Compound	Space group	Case	Method	Remark	Result
rhombohedral CsTlO2	R-3m	-	hybrid DFT (HSE06)	-	theoretical band gap 2.1 eV
orthorhombic Ca2CdAsBi	Cmc21	(100) slab, thickness t = 6.7 Å	HISS+SOC	-	ionization energy 4.0 eV
triclinic Cd2Zn3HgS5Te	P1	-	hybrid DFT (HSE06)	-	theoretical band gap 2.0 eV
triclinic LiBaBiI5Cl	P1	-	SevenNet-l3i5 (machine-learned potential)	-	volume 43 Å³/atom
MnPt2Cu6	C2/m	-	HSEsol	not the ground state	density of states within about 0.2 eV of the Fermi level 0.250 states/eV per atom; spin polarisation near the Fermi level -5.12 %; largest spin moment on one atom 4.248 μB
Pt5Cu7	Cmmm	-	DFT-PBEsol	-	formation energy -0.1 eV/atom
D019 Ti3In	P63/mmc	(10-10) slab, thickness t = 10.1 Å	DFT (r2SCAN)	-	work function 4.2 eV
monoclinic In3GaPSb3	Cm	-	SevenNet-l3i5 (machine-learned potential)	without LO-TO splitting	highest zone-center phonon frequency 326 cm-1